DFT results

With LDA, we obtain for an ordered ZnSe0.8Te0.2(100) slab in I-4m2 (4.1 Å film) a computed smallest direct gap of 2.241 eV.